DFT results

With optB88-vdW//rev-vdW-DF2, we obtain for RuF5 adsorbed on Ru(0001) precovered with 11.8 H per nm² (1.02 nm² cell) (remark: the same calculation in rev-vdW-DF2 missed its lab check on clean surfaces) a binding energy to the surface (negative if bound) of -3.19 eV and a change in E_ads with respect to the pristine surface (positive = less strongly bound) of 1.33 eV.
With r2SCAN+rVV10//rev-vdW-DF2, we obtain for MoO2I2 on H-precovered Mo(321) (10.8 H/nm²) (in-plane cell area 1.11 nm²) (remark: the same calculation in rev-vdW-DF2 missed its lab check on clean surfaces; the layer rearranges into a higher form than its reference, and a lower one may exist; it may split as it lands) a binding energy to the surface (negative if bound) of -5.85 eV and a change in E_ads with respect to the pristine surface (positive = less strongly bound) of 1.96 eV.
Calculations on CoH(PF3)4* on Co/Si-terminated CoSi2(110) with r2SCAN+rVV10//rev-vdW-DF2 (remark: the same calculation in rev-vdW-DF2 missed its lab check) yield a binding energy to the surface (negative if bound) of -0.65 eV and an E_f (vs. Co(s), HF(g), PH3(g), H2(g)) of -9.08 eV.
With r2SCAN+rVV10, we obtain for NO adsorbed on the chlorine-terminated Si0.5Ge0.5(100) surface with a (2×1) dimer reconstruction and a single Cl on each dimer atom (non-dissociative adsorption, θ = 0.82 nm⁻²) (remark: not checked against measurements; the gap nearly closes, so it's sensitive to the cell and method; one random arrangement of the alloy; at best metastable, as a reacted form is lower in r2SCAN+rVV10) a ΔE_ads (negative means binding) of -0.13 eV.
Calculations on MgCp2 adsorbed on hydroxylated hexagonal La2O3(0001), with 10.0 OH per nm² (non-dissociative adsorption, θ = 0.83 nm⁻²) with RPBE-D3//r2SCAN+rVV10 (remark: not checked against measurements; partly dissociated, with a bond stretched by over 18%; one of several forms of this termination; the surface is metastable, as it has a lower form; a bond of the surface opens) yield a ΔE_ads (negative means binding) of -1.69 eV.
With rev-vdW-DF2, we obtain for SiH3N(CH3)2 adsorbed on Ru/Si-terminated CsCl-type RuSi(110) precovered with 14.4 Si per nm² (in-plane cell area 0.97 nm²) (remark: this method missed its lab check on clean surfaces) a binding energy to the surface (negative if bound) of -0.68 eV.
Calculations on MeOH adsorbed on β-Si3N4(0001) with 6.0 Cl and 6.0 NH per nm² (non-dissociative adsorption, θ = 0.67 nm⁻²) with ωB97M-V//r2SCAN+rVV10 (remark: not checked against measurements) yield a ΔE_ads (negative means binding) of -0.26 eV.
Calculations on I(ads) on tetragonal WSi2(112) with Si termination and 4.8 Cl(ads) per nm² already present (in-plane cell area 1.24 nm²) with RPBE//rev-vdW-DF2 (remark: the same calculation in rev-vdW-DF2 missed its lab check on clean surfaces; the surface itself rearranges; the layer rearranges into a higher form than its reference, and a lower one may exist) yield a binding energy to the surface (negative if bound) of -1.14 eV and a change in E_ads with respect to the pristine surface (positive = less strongly bound) of 1.22 eV.
Calculations on SiCl4/CO-covered δ-Ni2Si(100) (b < a < c, Ni-terminated, 5.7 CO/nm²) (in-plane cell area 1.05 nm²) with rev-vdW-DF2 (remark: this method missed its lab check on clean surfaces) yield a binding energy to the surface (negative if bound) of -0.50 eV.
Calculations on SiH2(NEt2)2 adsorbed on hydroxylated bixbyite In2O3(111), with 3.4 bridging OH per nm² (non-dissociative adsorption, θ = 0.56 nm⁻²) with rev-vdW-DF2//r2SCAN+rVV10 (remark: not checked against measurements; at best metastable, as a reacted form is lower in r2SCAN+rVV10; a bond of the surface opens) yield a ΔE_ads (negative means binding) of -1.20 eV.
With optB88-vdW//rev-vdW-DF2, we obtain for TiCpCl3 adsorbed on Al-terminated Al3Ti(110) precovered with 17.1 H per nm² (1.4 nm² cell) (remark: the same calculation in rev-vdW-DF2 missed its lab check on clean surfaces; the layer rearranges into a higher form than its reference, and a lower one may exist; the search may have missed a lower arrangement of the layer) a binding energy to the surface (negative if bound) of -1.24 eV and a change in E_ads with respect to the pristine surface (positive = less strongly bound) of -0.18 eV.
Calculations on SiMe3(NMe2) adsorbed on hydroxylated α-Al2O3(1-102), with 4.1 terminal OH and 4.1 bridging OH per nm² (non-dissociative adsorption, θ = 0.82 nm⁻²) with rev-vdW-DF2//r2SCAN+rVV10 (remark: not checked against measurements) yield a ΔE_ads (negative means binding) of -0.74 eV.
Calculations on atomic Cl coadsorbed with a pre-existing F adlayer (17.7 atoms nm⁻²) on Si-terminated Mo3Si(110) (in-plane cell area 1.35 nm²) with RPBE//rev-vdW-DF2 (remark: the same calculation in rev-vdW-DF2 missed its lab check on clean surfaces; the surface itself rearranges; the layer rearranges into a higher form than its reference, and a lower one may exist) yield a binding energy to the surface (negative if bound) of -1.66 eV and a change in E_ads with respect to the pristine surface (positive = less strongly bound) of 1.21 eV.
With RPBE//rev-vdW-DF2, we obtain for AlCl adsorbed on (110)-oriented, Al/Co-terminated CoAl after prior adsorption of 5.5 P atoms per nm² (in-plane cell area 0.91 nm²) (remark: the same calculation in rev-vdW-DF2 missed its lab check on clean surfaces) a binding energy to the surface (negative if bound) of -2.41 eV and a change in E_ads with respect to the pristine surface (positive = less strongly bound) of 0.22 eV.
Calculations on SiH3Cl adsorbed on Si-terminated PtSi(011) (axes b < a < c) precovered with 4.4 PF3 per nm² (1.58 nm² cell) with r2SCAN+rVV10//rev-vdW-DF2 (remark: the same calculation in rev-vdW-DF2 missed its lab check on clean surfaces; the layer rearranges into a lower form than its reference; the search may have missed a lower arrangement of the layer) yield a binding energy to the surface (negative if bound) of -0.31 eV and a change in E_ads with respect to the pristine surface (positive = less strongly bound) of 0.04 eV.
Calculations on AlEt3 adsorbed on fluorinated β-Ga2O3(010), with 2.9 terminal F and 8.7 bridging F per nm² (coverage 0.73 per nm², intact) with ωB97M-V//r2SCAN+rVV10 (remark: not checked against measurements; partly dissociated, with a bond stretched by over 18%; counts from the monomer, though the vapour can be largely dimers; the surface is metastable, as it has a lower form; at best metastable, as a reacted form is lower in r2SCAN+rVV10; a bond of the surface opens) yield a ΔE_ads (negative means binding) of -2.98 eV.